Computed values

When the neutral Se(i) defect in Zn6S5Se (P3m1) (relative to the pure elements, supercell of 36 atoms) is calculated with MACE-MPA-0 (machine-learned potential), the formation enthalpy is 2.46 eV. We ran r²SCAN+rVV10 on the Li(C) defect (site 1 of 2) in 2H graphite (C) (3.57% Li doping) and found that its computed HOMO-LUMO gap is 0.000 eV. When a Ga3PAs2(100) slab (I-4m2) (film thickness 7.9 Å) is calculated with r²SCAN+D3(BJ), the computed energy gap is 1.30 eV. When TaTi3 (Fm-3m) is calculated with LDA, the D(E) averaged from about 0.4 eV below to about 0.4 eV above EF is 1.998 states/eV per atom and the largest local spin magnetic moment μ_spin is 0.000 μ_B. We ran SevenNet-l3i5 (machine-learned potential) on LaZnPt4 (Cmmm) and found that its formation energy per atom is -0.82 eV/atom. We ran optB88-vdW on a bcc Mo(001) slab (film thickness 9.5 Å) (remark: doubtful: it includes the strain energy of another functional's geometry) and found that its surface energy σ is 3.28 J/m². In the lab, Mo (bcc, Im-3m) shows a mean surface energy of 2.2 J/m². We ran PBEsol on Ca2F3Br (R3m) and found that its static dielectric constant is 7.6. When α-GeTe (R3m) is calculated with LDA, the compression modulus is 44 GPa. Experiment gives it a bulk modulus of 49.9 GPa. We ran PET-OMat-S (machine-learned potential) on L12 Pd3Pt and found that its compression modulus is 181 GPa. We ran PBEsol on Cs2PdPt2S4 (C2/m) and found that its cell volume per atom is 26.3 Å³ per atom. When a Nb3Al8(110) slab (C2/m) (film thickness 3.5 Å) is calculated with PBE, the surface energy σ is 1.86 J/m². We ran LDA on the (100) surface of CoNiCu (C2/m) (12.2 Å film) and found that its net spin moment is 0.69 Bohr magnetons per atom.